Computed values

## B2K2NpO6 [R-3m]
r2SCAN results
hole effective mass in the ab plane: 17 m₀

## C16H18BrNO2 [P2_1]
r2SCAN+rVV10 shifted to the HSE06 gap results
refractive index at 589 nm at 32° to the c axis: 1.64
index of refraction along b at a wavelength of 589 nm: 1.79
refractive index at 589 nm for light polarized at 42° to a: 1.89

## Ag3Ca4Zn [Pmm2]
r2SCAN results
average net Bader charge per Ca atom: 1.34 e
average net Bader charge per Ag atom: -1.40 e
average net Bader charge per Zn atom: -1.16 e

## GaLaNPd [P4/nmm]
r2SCAN results
mean atomic volume: 18 Å3/atom

## AlGaZn4 [Pmmm]
r2SCAN results
N_3d(EF) of Zn in states/(eV·Zn atom): 0.011
N_4s(EF) of Ga in states/(eV·Ga atom): 0.074
N_4p(EF) of Ga in states/(eV·Ga atom): 0.33
N_3p(EF) of Al in states/(eV·Al atom): 0.32

## CdO2Zn [Cmc2_1]
r2SCAN results
average net Bader charge per Cd atom: 1.22 e
average net Bader charge per Zn atom: 1.27 e
average net Bader charge per O atom: -1.24 e

## AuSi2Y [P2_1/m]
r2SCAN results
R at λ = 450 nm: 52 %
R at λ = 550 nm: 55 %
R at λ = 633 nm: 56 %
R at λ = 650 nm: 56 %

## Ge6Ir4Y [I-42m]
r2SCAN results
yttrium 4d occupation number per atom: 2.0
DOS-weighted average of E − EF over occupied Y 4d states: -3.87 eV
iridium 5d occupation number per atom: 8.0
DOS-weighted average of E − EF over occupied Ir 5d states: -4.09 eV
germanium 4s occupation number per atom: 1.4
DOS-weighted average of E − EF over occupied Ge 4s states: -9.73 eV